DFT results

MACE-MPA-0 (machine-learned potential) predicts that YPdGaO4 (I4mm) has a softest optical mode frequency at q = 0 (negative if unstable) of 82.90 cm^-1.